DFT results

r²SCAN+D3(BJ) gives a neutral Cu vacancy (10-fold site) in orthorhombic dicopper telluride (Cu$_2$Te) in Cmcm, orthorhombic (36 atoms per supercell) an electronic DOS in a window of about ±0.4 eV centered on the Fermi energy of 0.404 states/eV per atom.